Computed values

Within harmonic transition-state theory on rev-vdW-DF2, the reaction Mo((CH3)3CN)2Cl2* + H* → Mo((CH3)3CN)2Cl* + HCl* on Mo(110) precovered with 11.4 H per nm² (simulation cell of 1.75 nm² in the surface plane) (remark: this method missed its lab check on clean surfaces' barriers; only an estimate, as no saddle converged; may be too fast, as any rise to the separated fragments isn't counted) is found to have a log10 of the forward rate coefficient in s⁻¹ per surface site at 200 °C, for unit coverages of the reactants of -14.6, a log10 of the forward rate coefficient in s⁻¹ per surface site at 300 °C, for unit coverages of the reactants of -9.5 and a log10 of the forward rate coefficient in s⁻¹ per surface site at 400 °C, for unit coverages of the reactants of -5.9.
the reaction Ru(C2H5)Cp(CO)* → Ru(C2H5)(CO)* + (Cp)* on Ru(10-11) was studied in harmonic transition-state theory on rev-vdW-DF2 (remark: this method missed its lab check on barriers; a bond is so stretched that an adsorbate may be little more than its pieces; only an estimate, as no saddle converged), where its log10 of the forward rate coefficient in s⁻¹ at 200 °C equals 11.7, its log10 of the forward rate coefficient in s⁻¹ at 300 °C equals 11.9 and its log10 of the forward rate coefficient in s⁻¹ at 400 °C equals 12.0.
CH₃CH(CH₃)NH₂* → CH₃CH(CH₃)NH* + H* on the Al-terminated NiAl(100) surface was studied in harmonic transition-state theory on rev-vdW-DF2 (remark: this method missed its lab check on barriers), where its log10 of the forward rate coefficient in s⁻¹ at 200 °C equals 6.6, its log10 of the forward rate coefficient in s⁻¹ at 300 °C equals 7.8, its log10 of the forward rate coefficient in s⁻¹ at 400 °C equals 8.6, its common logarithm of the rate constant of the back reaction in s⁻¹ per site, at 300 °C and unit coverages equals -1.8 and its log10 of the reaction probability per gas-surface collision at 300 °C equals 0.0.
Within harmonic transition-state theory on optB88-vdW//rev-vdW-DF2, the reaction cyclo[CH2CH2CH2CHCHCH]* → chd* + H* on Al/Ru-terminated RuAl(110) (chd: 1,3-cyclohexadiene) (remark: the same calculation in rev-vdW-DF2 missed its lab check on barriers) is found to have a log10 of the forward rate coefficient in s⁻¹ at 200 °C of 11.3, a log10 of the forward rate coefficient in s⁻¹ at 300 °C of 11.6, a log10 of the forward rate coefficient in s⁻¹ at 400 °C of 11.8 and a common logarithm of the rate constant of the back reaction in s⁻¹ per site, at 300 °C and unit coverages of 7.5.
Within harmonic transition-state theory on rev-vdW-DF2, the surface reaction NH₃_ads → NH₂_ads + H_ads on single-crystal Rh(100) (remark: this method missed its lab check on barriers) is found to have a log10 of the forward rate coefficient in s⁻¹ at 200 °C of 3.0, a log10 of the forward rate coefficient in s⁻¹ at 300 °C of 4.5, a log10 of the forward rate coefficient in s⁻¹ at 400 °C of 5.6, a common logarithm of the rate constant of the back reaction in s⁻¹ per site, at 300 °C and unit coverages of 3.0 and a log10 of the reaction probability per gas-surface collision at 300 °C of -1.0.
Within harmonic transition-state theory on rev-vdW-DF2, WOCl₄* → WCl₄* + O* on Cl-precovered, Si-terminated tetragonal WSi₂(112) (6.4 Cl/nm²) (simulation cell of 1.24 nm² in the surface plane) (remark: this method missed its lab check on clean surfaces' barriers; the surface itself rearranges; the layer has a lower arrangement that the search missed; the saddle has no imaginary mode on a rigid slab; the layer rearranges into a higher form than its reference, and a lower one may exist; may include a further rebuilding of the surface; DFT didn't follow the whole path; the saddle is mainly another motion than the bond's breaking; may be too fast, as any rise to the separated fragments isn't counted) is found to have a log10 of the forward rate coefficient in s⁻¹ at 200 °C of -3.9, a log10 of the forward rate coefficient in s⁻¹ at 300 °C of -1.2 and a log10 of the forward rate coefficient in s⁻¹ at 400 °C of 0.7.
the reaction SiCl2N(CH3)2* → N(CH3)2* + SiCl2* on Co/Si-terminated CoSi2(110) was studied in harmonic transition-state theory on optB88-vdW//rev-vdW-DF2 (remark: the same calculation in rev-vdW-DF2 missed its lab check on barriers), where its log10 of the forward rate coefficient in s⁻¹ at 200 °C equals 6.5, its log10 of the forward rate coefficient in s⁻¹ at 300 °C equals 7.7, its log10 of the forward rate coefficient in s⁻¹ at 400 °C equals 8.5 and its common logarithm of the rate constant of the back reaction in s⁻¹ per site, at 300 °C and unit coverages equals 6.7.
Within harmonic transition-state theory on RPBE//rev-vdW-DF2, the splitting of adsorbed SiBr₃Cl into adsorbed SiBr₃ and one chlorine adatom on the silicon-terminated (210) face of HfSi (axis lengths b < c < a) (remark: the path may rise further; only an estimate, as no saddle converged; further bonds break past the saddle; the reactant is unbound in this method, so this means little) is found to have a log10 of the forward rate coefficient in s⁻¹ at 200 °C of 12.0, a log10 of the forward rate coefficient in s⁻¹ at 300 °C of 12.0 and a log10 of the forward rate coefficient in s⁻¹ at 400 °C of 12.0.
Within harmonic transition-state theory on r2SCAN+rVV10//rev-vdW-DF2, the reaction Cu(P(CH3)3)(Cp)* → Cu(Cp)* + P(CH3)3* on Al-terminated θ-CuAl2(001) precovered with 6.6 CH3 per nm² (simulation cell of 1.83 nm² in the surface plane) (remark: the same calculation in rev-vdW-DF2 missed its lab check on clean surfaces' barriers; the surface itself rearranges; the layer rearranges into a higher form than its reference, and a lower one may exist; may be too fast, as any rise to the separated fragments isn't counted) is found to have a log10 of the forward rate coefficient in s⁻¹ at 200 °C of 3.4, a log10 of the forward rate coefficient in s⁻¹ at 300 °C of 4.9, a log10 of the forward rate coefficient in s⁻¹ at 400 °C of 5.9 and a log10 of the probability of reaction per impinging gas molecule at 300 °C, provided the layer does not block it of -8.9.
the reaction Ta((CH3)3CN)(N(CH3)2)2* → Ta((CH3)3CN)(N(CH3)2)* + N(CH3)2* on N-terminated ε-TaN(10-11) was studied in harmonic transition-state theory on RPBE//rev-vdW-DF2, where its log10 of the forward rate coefficient in s⁻¹ at 200 °C equals 6.6, its log10 of the forward rate coefficient in s⁻¹ at 300 °C equals 7.8, its log10 of the forward rate coefficient in s⁻¹ at 400 °C equals 8.7 and its common logarithm of the rate constant of the back reaction in s⁻¹ per site, at 300 °C and unit coverages equals 5.4.
the reaction TiCpCl3* + H* → TiCl3* + CpH* on Al-terminated Al3Ti(110) precovered with 17.1 H per nm² (simulation cell of 1.4 nm² in the surface plane) was studied in harmonic transition-state theory on RPBE//rev-vdW-DF2 (remark: the layer rearranges into a higher form than its reference, and a lower one may exist; the barrier may be too high, as the path starts above the reactants' lowest state; the search may have missed a lower arrangement of the layer; a lower path, on which other bonds change too, may exist; the path may rise further; only an estimate, as no saddle converged; may be too fast, as any rise to the separated fragments isn't counted), where its log10 of the forward rate coefficient in s⁻¹ per surface site at 200 °C, for unit coverages of the reactants equals -22.2, its log10 of the forward rate coefficient in s⁻¹ per surface site at 300 °C, for unit coverages of the reactants equals -15.9 and its log10 of the forward rate coefficient in s⁻¹ per surface site at 400 °C, for unit coverages of the reactants equals -11.4.
Within harmonic transition-state theory on r2SCAN+rVV10//rev-vdW-DF2, the reaction SiHCl3* → SiHCl2* + Cl* on Si-terminated NiSi2(111) precovered with 5.2 CH2CHCH2 per nm² (1.15 nm² cell) (remark: the same calculation in rev-vdW-DF2 missed its lab check on clean surfaces' barriers; the surface itself rearranges; the layer has a lower arrangement that the search missed; the search may have missed a lower arrangement of the layer; the barrier may be too low, as DFT didn't follow the whole path) is found to have a log10 of the forward rate coefficient in s⁻¹ at 200 °C of -13.6, a log10 of the forward rate coefficient in s⁻¹ at 300 °C of -9.0, a log10 of the forward rate coefficient in s⁻¹ at 400 °C of -5.8 and a common logarithm of the rate constant of the back reaction in s⁻¹ per site, at 300 °C and unit coverages of -7.5.
Within harmonic transition-state theory on r2SCAN+rVV10//rev-vdW-DF2, the reaction Cu(P(CH3)3)(acac)* → Cu(acac)* + P(CH3)3* on Al/Cu-terminated η2-CuAl(001) (axes b < c < a) (acac: acetylacetonate) (remark: the same calculation in rev-vdW-DF2 missed its lab check on barriers) is found to have a log10 of the forward rate coefficient in s⁻¹ at 200 °C of 4.2, a log10 of the forward rate coefficient in s⁻¹ at 300 °C of 5.6, a log10 of the forward rate coefficient in s⁻¹ at 400 °C of 6.6, a common logarithm of the rate constant of the back reaction in s⁻¹ per site, at 300 °C and unit coverages of 5.0 and a log10 of the reaction probability per gas-surface collision at 300 °C of 0.0.
Within harmonic transition-state theory on r2SCAN+rVV10//rev-vdW-DF2, Al(acac)(CH₃) → Al(CH₃) + acac, all adsorbed on Pt(111) (acac: acetylacetonate) (remark: the same calculation in rev-vdW-DF2 missed its lab check on barriers; DFT didn't follow the whole path) is found to have a log10 of the forward rate coefficient in s⁻¹ at 200 °C of -2.0, a log10 of the forward rate coefficient in s⁻¹ at 300 °C of 0.7, a log10 of the forward rate coefficient in s⁻¹ at 400 °C of 2.7 and a common logarithm of the rate constant of the back reaction in s⁻¹ per site, at 300 °C and unit coverages of 10.9.
the reaction H2O* + O* → 2 OH* on Ni-terminated δ-Ni2Si(100) (axes b < a < c) precovered with 15.3 Si per nm² (simulation cell of 1.05 nm² in the surface plane) was studied in harmonic transition-state theory on r2SCAN+rVV10//rev-vdW-DF2 (remark: the same calculation in rev-vdW-DF2 missed its lab check on clean surfaces' barriers; a lower minimum lies just before the saddle), where its log10 of the forward rate coefficient in s⁻¹ per surface site at 200 °C, for unit coverages of the reactants equals 13.0, its log10 of the forward rate coefficient in s⁻¹ per surface site at 300 °C, for unit coverages of the reactants equals 13.1 and its log10 of the forward rate coefficient in s⁻¹ per surface site at 400 °C, for unit coverages of the reactants equals 13.1.
Within harmonic transition-state theory on rev-vdW-DF2, the fragmentation of adsorbed Ni(C₂H₄)Cl into NiCl and C₂H₄ adspecies on Al-terminated Ni₂Al₃(101̄1) (remark: this method missed its lab check on barriers; a bond is so stretched that an adsorbate may be little more than its pieces; the barrier may be too low, as DFT didn't follow the whole path) is found to have a log10 of the forward rate coefficient in s⁻¹ at 200 °C of 5.4, a log10 of the forward rate coefficient in s⁻¹ at 300 °C of 6.7 and a log10 of the forward rate coefficient in s⁻¹ at 400 °C of 7.6.
cyclo[CH₂CH₂CHCHCH]* decomposition to adsorbed cyclopentadiene and adsorbed atomic hydrogen on Si-terminated Mo₅Si₃(110) was studied in harmonic transition-state theory on optB88-vdW//rev-vdW-DF2 (remark: the same calculation in rev-vdW-DF2 missed its lab check on barriers), where its log10 of the forward rate coefficient in s⁻¹ at 200 °C equals 7.3, its log10 of the forward rate coefficient in s⁻¹ at 300 °C equals 8.2, its log10 of the forward rate coefficient in s⁻¹ at 400 °C equals 8.9 and its common logarithm of the rate constant of the back reaction in s⁻¹ per site, at 300 °C and unit coverages equals 4.8.
BH₂OC(CH₃)(CHC(CH₃)(O))* → BHOC(CH₃)(CHC(CH₃)(O))* + H* on Ir(111) was studied in harmonic transition-state theory on r2SCAN+rVV10//rev-vdW-DF2 (remark: the same calculation in rev-vdW-DF2 missed its lab check on barriers; a lower, chelated state may have been missed; the barrier may be far too high, as the path may not begin at the reactant's lowest pose; an earlier saddle may be higher), where its log10 of the forward rate coefficient in s⁻¹ at 200 °C equals 8.1, its log10 of the forward rate coefficient in s⁻¹ at 300 °C equals 9.0 and its log10 of the forward rate coefficient in s⁻¹ at 400 °C equals 9.6.
Within harmonic transition-state theory on rev-vdW-DF2, the surface reaction SiH₂I₂* → SiH₂I* + I* on CoSi (100), Co/Si-terminated, carrying 5.1 I per nm² beforehand (simulation cell of 1.17 nm² in the surface plane) (remark: this method missed its lab check on clean surfaces' barriers; it may split as it lands; the layer rearranges into a higher form than its reference, and a lower one may exist; the search may have missed a lower arrangement of the layer; only an estimate, as no saddle converged) is found to have a log10 of the forward rate coefficient in s⁻¹ at 200 °C of -0.8, a log10 of the forward rate coefficient in s⁻¹ at 300 °C of 1.4 and a log10 of the forward rate coefficient in s⁻¹ at 400 °C of 2.9.
the surface dissociation step CO₂* + * → CO* + O* on Hf/N-terminated HfN(100) was studied in harmonic transition-state theory on RPBE//rev-vdW-DF2, where its log10 of the forward rate coefficient in s⁻¹ at 200 °C equals 12.1, its log10 of the forward rate coefficient in s⁻¹ at 300 °C equals 12.4, its log10 of the forward rate coefficient in s⁻¹ at 400 °C equals 12.7, its common logarithm of the rate constant of the back reaction in s⁻¹ per site, at 300 °C and unit coverages equals 8.7 and its log10 of the reaction probability per gas-surface collision at 300 °C equals 0.0.
the reaction Mo(NH2)(HI)I3* → Mo(NH2)I3* + HI* on Mo/N-terminated β-Mo2N(001) was studied in harmonic transition-state theory on optB88-vdW//rev-vdW-DF2 (remark: the same calculation in rev-vdW-DF2 missed its lab check on barriers; the program warned about an electronic state; only an estimate, as no saddle converged), where its log10 of the forward rate coefficient in s⁻¹ at 200 °C equals 11.0, its log10 of the forward rate coefficient in s⁻¹ at 300 °C equals 11.2 and its log10 of the forward rate coefficient in s⁻¹ at 400 °C equals 11.4.
Si₂Cl₆* dissociation to SiCl₂SiCl₃* + Cl* on the (111) face of Si-terminated C54 TiSi₂ carrying 8.8 Cl per nm² (simulation cell of 1.36 nm² in the surface plane) was studied in harmonic transition-state theory on r2SCAN+rVV10//rev-vdW-DF2 (remark: the same calculation in rev-vdW-DF2 missed its lab check on clean surfaces' barriers; the surface itself rearranges; the layer rearranges into a lower form than its reference; the layer has a lower arrangement that the search missed; counts from the reactant's rearranged layer; the search may have missed a lower arrangement of the layer; may include a further rebuilding of the surface; may be too fast, as any rise to the separated fragments isn't counted), where its log10 of the forward rate coefficient in s⁻¹ at 200 °C equals -10.5, its log10 of the forward rate coefficient in s⁻¹ at 300 °C equals -6.5 and its log10 of the forward rate coefficient in s⁻¹ at 400 °C equals -3.7.
the reaction MoH2(Cp)* → MoH2* + (Cp)* on Mo/Si-terminated tetragonal MoSi2(110) was studied in harmonic transition-state theory on r2SCAN+rVV10//rev-vdW-DF2 (remark: the same calculation in rev-vdW-DF2 missed its lab check on barriers), where its log10 of the forward rate coefficient in s⁻¹ at 200 °C equals -8.4, its log10 of the forward rate coefficient in s⁻¹ at 300 °C equals -4.4, its log10 of the forward rate coefficient in s⁻¹ at 400 °C equals -1.7 and its common logarithm of the rate constant of the back reaction in s⁻¹ per site, at 300 °C and unit coverages equals 8.4.